Calculated properties

crystal, symmetry, functional, average electron effective mass [m₀]
RbBeVO4, No. 33, r²SCAN, 4.80
C6H18Cl2MnN18O4, No. 143, r2SCAN+rVV10, 21.00
CuIn2AsTe2, No. 119, r2SCAN+rVV10, 0.03
K3TlU2Se6, No. 12, r2SCAN+rVV10, 28.00
β-SbO2, C2/c, r²SCAN, 0.82
BaHo4Si5O17, No. 11, r²SCAN, 0.48
CaNbO2N, P21/c, r²SCAN, 0.51
Na2Tl2P2S6, C2/m, r2SCAN+rVV10, 0.51
PS, No. 14, r2SCAN+rVV10, 1.20
NaMoF6, No. 12, r2SCAN+U, 18.00
C6H6N2O4S, P21, r2SCAN+rVV10, 10.00
low-temperature monoclinic barium bismuthate, No. 14, r²SCAN, 0.26